Within DFT-r2SCAN, Y2Au6Si3 (P-62m, No. 189) is found to have an optical absorption per unit volume of a small spherical particle in water between 400 and 700 nm of 20 μm²/μm³ and an optical absorption per unit volume of a small spherical particle in water between 700 and 1350 nm of 4.2 μm²/μm³.
Mg5AgIn4 (P4/mmm, No. 123) was studied in DFT-r2SCAN, where its optical absorption per unit volume of a small spherical particle in water between 400 and 700 nm equals 6.9 μm²/μm³ and its optical absorption per unit volume of a small spherical particle in water between 700 and 1350 nm equals 1.5 μm²/μm³.
Within DFT-r2SCAN, Ca2Pd3CuGe4 (P-4m2, No. 115) is found to have an optical absorption per unit volume of a small spherical particle in water between 400 and 700 nm of 37 μm²/μm³ and an optical absorption per unit volume of a small spherical particle in water between 700 and 1350 nm of 4.0 μm²/μm³.
Y6CO5 (C2/m, No. 12) was studied in DFT-r2SCAN, where its optical absorption per unit volume of a small spherical particle in water between 400 and 700 nm equals 64 μm²/μm³ and its optical absorption per unit volume of a small spherical particle in water between 700 and 1350 nm equals 2.3 μm²/μm³.
Within DFT-r2SCAN, WPt5 (P-62m, No. 189) is found to have an optical absorption per unit volume of a small spherical particle in water between 400 and 700 nm of 9.7 μm²/μm³ and an optical absorption per unit volume of a small spherical particle in water between 700 and 1350 nm of 3.6 μm²/μm³.
MoPd3 (I4/mmm, No. 139) was studied in DFT-r2SCAN, where its optical absorption per unit volume of a small spherical particle in water between 400 and 700 nm equals 6.4 μm²/μm³ and its optical absorption per unit volume of a small spherical particle in water between 700 and 1350 nm equals 2.9 μm²/μm³.
Within r²SCAN+rVV10, Sc5ZrSb6 (C2/m, No. 12) is found to have an optical absorption per unit volume of a small spherical particle in water between 400 and 700 nm of 13 μm²/μm³ and an optical absorption per unit volume of a small spherical particle in water between 700 and 1350 nm of 5.3 μm²/μm³.
TaPd6Sn (P4/mmm, No. 123) was studied in DFT-r2SCAN, where its optical absorption per unit volume of a small spherical particle in water between 400 and 700 nm equals 11 μm²/μm³ and its optical absorption per unit volume of a small spherical particle in water between 700 and 1350 nm equals 2.7 μm²/μm³.
Ta4NbMo5 (P4/mmm) was studied in DFT-r2SCAN, where its optical absorption per unit volume of a small spherical particle in water between 400 and 700 nm equals 13 μm²/μm³ and its optical absorption per unit volume of a small spherical particle in water between 700 and 1350 nm equals 4.1 μm²/μm³.
Within DFT-r2SCAN, Hf6MoIr5 (Cmmm, No. 65) is found to have an optical absorption per unit volume of a small spherical particle in water between 400 and 700 nm of 12 μm²/μm³ and an optical absorption per unit volume of a small spherical particle in water between 700 and 1350 nm of 6.8 μm²/μm³.
Au2BiAs (R-3m, No. 166) was studied in DFT-r2SCAN, where its optical absorption per unit volume of a small spherical particle in water between 400 and 700 nm equals 8.4 μm²/μm³ and its optical absorption per unit volume of a small spherical particle in water between 700 and 1350 nm equals 1.9 μm²/μm³.
Within r²SCAN+rVV10, TaS2 (tantalum disulfide) (R-3m, No. 166) is found to have an optical absorption per unit volume of a small spherical particle in water between 400 and 700 nm of 26 μm²/μm³ and an optical absorption per unit volume of a small spherical particle in water between 700 and 1350 nm of 7.4 μm²/μm³.
Within DFT-r2SCAN, CaPdAuGe (P4/nmm, No. 129) is found to have an optical absorption per unit volume of a small spherical particle in water between 400 and 700 nm of 24 μm²/μm³ and an optical absorption per unit volume of a small spherical particle in water between 700 and 1350 nm of 7.9 μm²/μm³.
SrAu4Si2 (Cmmm, No. 65) was studied in DFT-r2SCAN, where its optical absorption per unit volume of a small spherical particle in water between 400 and 700 nm equals 18 μm²/μm³ and its optical absorption per unit volume of a small spherical particle in water between 700 and 1350 nm equals 7.7 μm²/μm³.
Within DFT-r2SCAN, PdGa6 (Cmcm, No. 63) is found to have an optical absorption per unit volume of a small spherical particle in water between 400 and 700 nm of 7.8 μm²/μm³ and an optical absorption per unit volume of a small spherical particle in water between 700 and 1350 nm of 2.0 μm²/μm³.
Within DFT-r2SCAN, MoPd4Pt5 (P4/mmm, No. 123) is found to have an optical absorption per unit volume of a small spherical particle in water between 400 and 700 nm of 11 μm²/μm³ and an optical absorption per unit volume of a small spherical particle in water between 700 and 1350 nm of 2.2 μm²/μm³.
Within DFT-r2SCAN, Ir2HfSi (Cmcm, No. 63) is found to have an optical absorption per unit volume of a small spherical particle in water between 400 and 700 nm of 11 μm²/μm³ and an optical absorption per unit volume of a small spherical particle in water between 700 and 1350 nm of 6.1 μm²/μm³.
ZrTiAs (I4/mmm, No. 139) was studied in DFT-r2SCAN, where its optical absorption per unit volume of a small spherical particle in water between 400 and 700 nm equals 16 μm²/μm³ and its optical absorption per unit volume of a small spherical particle in water between 700 and 1350 nm equals 5.3 μm²/μm³.
Y3Pt3InSn2 (Amm2, No. 38) was studied in DFT-r2SCAN, where its optical absorption per unit volume of a small spherical particle in water between 400 and 700 nm equals 13 μm²/μm³ and its optical absorption per unit volume of a small spherical particle in water between 700 and 1350 nm equals 4.4 μm²/μm³.
Within DFT-r2SCAN, Mg3HfPt2 (Pmc21, No. 26) is found to have an optical absorption per unit volume of a small spherical particle in water between 400 and 700 nm of 20 μm²/μm³ and an optical absorption per unit volume of a small spherical particle in water between 700 and 1350 nm of 4.7 μm²/μm³.
LaCu3Si (Cmcm, No. 63) was studied in DFT-r2SCAN, where its optical absorption per unit volume of a small spherical particle in water between 400 and 700 nm equals 23 μm²/μm³ and its optical absorption per unit volume of a small spherical particle in water between 700 and 1350 nm equals 4.8 μm²/μm³.
Mg6PtZn5 (P2/m, No. 10) was studied in DFT-r2SCAN, where its optical absorption per unit volume of a small spherical particle in water between 400 and 700 nm equals 9.1 μm²/μm³ and its optical absorption per unit volume of a small spherical particle in water between 700 and 1350 nm equals 1.6 μm²/μm³.
Within r²SCAN+rVV10, Sr3SnN (Cmmm, No. 65) is found to have an optical absorption per unit volume of a small spherical particle in water between 400 and 700 nm of 11 μm²/μm³ and an optical absorption per unit volume of a small spherical particle in water between 700 and 1350 nm of 3.0 μm²/μm³.
Sc6Ir2Ga (Immm, No. 71) was studied in DFT-r2SCAN, where its optical absorption per unit volume of a small spherical particle in water between 400 and 700 nm equals 17 μm²/μm³ and its optical absorption per unit volume of a small spherical particle in water between 700 and 1350 nm equals 5.1 μm²/μm³.